According to r2SCAN+rVV10, CaBiO$_2$Cl (No. 11) has a formation energy of -2.29 eV/atom.
At the DFT (r2SCAN) level, NbVC2 (R-3m) shows a formation energy of -0.54 eV/atom.
At the DFT (r2SCAN) level, Lu3BiV4O16 (P-4m2) shows a formation energy of -2.96 eV/atom.
According to r2SCAN+rVV10, calcite-type AlBO$_3$ (No. 167) has a formation energy of -3.01 eV/atom.
At the r2SCAN+rVV10 level, Li$_2$HfZrSb$_2$ (No. 115) shows a formation energy of -0.51 eV/atom.
At the r2SCAN+rVV10 level, Li2CdCl4 (R-3m) shows a formation energy of -1.74 eV/atom.
According to r2SCAN+rVV10, K$_2$YbI$_2$Br$_2$ (No. 55) (no spin) has a formation energy of -1.87 eV/atom.
According to DFT (LDA), KSbF6 (R-3) has a formation energy of -2.73 eV/atom.
At the DFT (r2SCAN) level, Nb12Os4O (R32) (no spin) shows a formation energy of -0.38 eV/atom.
At the DFT (r2SCAN) level, EuO(OH) (P21/m) shows a formation energy of -2.40 eV/atom.
According to DFT (r2SCAN), LuOF (No. 216) has a formation energy of -4.08 eV/atom.
At the DFT (r2SCAN) level, NaSi$_2$N$_3$ (No. 36) shows a formation energy of -1.22 eV/atom.
At the DFT (r2SCAN) level, Hf2In2N (P63/mmc) (no spin) shows a formation energy of -0.90 eV/atom.
According to r2SCAN+rVV10, Rh2ZrTe4 (C2/m) has a formation energy of -0.62 eV/atom.
According to DFT (r2SCAN), BaCaCu3 (R-3m) has a formation energy of -0.04 eV/atom.
At the vdW-DF-cx level, TlAcI (No. 164) shows a formation energy of -0.92 eV/atom.